Simulation summary

Task: estimate the DFT-PBEsol result for KY₄Th₃As₆Te₂ [R3̄m].
Answer: magnetic moment per atom 0.00 Bohr magnetons per atom

Task: estimate the DFT-r2SCAN result for AuCu3-type UAl₃.
Answer: magnetic moment per atom 0.00 Bohr magnetons per atom

Q: What does DFT-r2SCAN give for Nb4CoGa [Cmmm]?
A: The magnetic moment per atom is 0.00 Bohr magnetons per atom.

Task: estimate the DFT-r2SCAN result for BaY₄AcO₈ [Pmn2₁].
Answer: magnetic moment per atom 0.00 Bohr magnetons per atom

Task: estimate the DFT-r2SCAN result for LiCaGaAsS [R-3m].
Answer: magnetic moment per atom 0.00 Bohr magnetons per atom

Q: What does DFT-r2SCAN give for Ti₂CN [P4/mmm]?
A: The magnetic moment per atom is 0.00 Bohr magnetons per atom.

Q: What does DFT-r2SCAN give for Ba9Pd6O2 [R-3]?
A: The magnetic moment per atom is 0.00 Bohr magnetons per atom.

Task: estimate the DFT-r2SCAN result for Ca₂BiBr [I4₁/amd].
Answer: magnetic moment per atom 0.00 Bohr magnetons per atom

Task: estimate the DFT-r2SCAN result for Sm5Pt2Pb [I4/mcm] (remark: 4f moments left out).
Answer: magnetic moment per atom 0.07 Bohr magnetons per atom

Task: estimate the r2SCAN+rVV10 result for MnTe [F4̄3m].
Answer: magnetic moment per atom 0.00 Bohr magnetons per atom

Task: estimate the DFT-r2SCAN result for gamma-Si3N4 [Fd-3m].
Answer: magnetic moment per atom 0.00 Bohr magnetons per atom

Task: estimate the DFT-r2SCAN result for Zn₁₂InHfTi₄O₇N₁₁ [Pc].
Answer: magnetic moment per atom 0.00 Bohr magnetons per atom

Task: estimate the DFT-PBEsol result for Hf₄Zr₂N₅ [C2/m].
Answer: magnetic moment per atom 0.00 Bohr magnetons per atom

Q: What does DFT-PBEsol give for LiBa₄B₃N₆ [Im3̄m]?
A: The magnetic moment per atom is 0.00 Bohr magnetons per atom.

Task: estimate the DFT-r2SCAN result for LaPd₅ [P6/mmm].
Answer: magnetic moment per atom 0.00 Bohr magnetons per atom

Task: estimate the r2SCAN+U result for elpasolite K₂NaCrF₆ (remark: the magnetic order is undecided).
Answer: magnetic moment per atom 0.30 Bohr magnetons per atom

Task: estimate the DFT-r2SCAN result for La2B4O9 [P-1].
Answer: magnetic moment per atom 0.00 Bohr magnetons per atom

Task: estimate the DFT-r2SCAN result for Ti₆Ru₇Al [R3̄].
Answer: magnetic moment per atom 0.00 Bohr magnetons per atom

Task: estimate the r2SCAN+rVV10 result for Rb₃Sc₃Te₂Se₄ [P3̄m1].
Answer: magnetic moment per atom 0.00 Bohr magnetons per atom

Q: What does DFT-r2SCAN give for TiMnSb [F4̄3m]?
A: The magnetic moment per atom is 0.59 Bohr magnetons per atom.

Q: What does HSE06+D3 give for SrI2 [P-3m1]?
A: The magnetic moment per atom is 0.00 Bohr magnetons per atom.

Task: estimate the r2SCAN+rVV10 result for Cd2Sn2Sb3P [C2].
Answer: magnetic moment per atom 0.00 Bohr magnetons per atom

Q: What does DFT-r2SCAN give for ScGaO₃ [P6₃/mmc]?
A: The magnetic moment per atom is 0.00 Bohr magnetons per atom.

Q: What does DFT-r2SCAN give for LiGaGeO4 [R3]?
A: The magnetic moment per atom is 0.00 Bohr magnetons per atom.

Task: estimate the DFT-r2SCAN result for Hf₂CuB₃ [P3̄m1].
Answer: magnetic moment per atom 0.00 Bohr magnetons per atom

Q: What does r2SCAN+rVV10 give for RbKBa₃Hf₂O₅ClF₅ [P4/nmm]?
A: The magnetic moment per atom is 0.00 Bohr magnetons per atom.

Q: What does r2SCAN+rVV10 give for stannite-type Cu₂HgGeTe₄?
A: The magnetic moment per atom is 0.00 Bohr magnetons per atom.

Q: What does DFT-HSE06 give for Cs4Ge9 [I4mm]?
A: The magnetic moment per atom is 0.00 Bohr magnetons per atom.

Task: estimate the DFT-r2SCAN result for HfSn₃O₈ [Pmma].
Answer: magnetic moment per atom 0.00 Bohr magnetons per atom

Task: estimate the DFT-r2SCAN result for MgVRuIr [F-43m].
Answer: magnetic moment per atom 0.00 Bohr magnetons per atom

Task: estimate the DFT-r2SCAN result for Ru₂Rh₃ [R3̄m].
Answer: magnetic moment per atom 0.00 Bohr magnetons per atom

Task: estimate the DFT-r2SCAN result for NiHg₂S [R3m].
Answer: magnetic moment per atom 0.00 Bohr magnetons per atom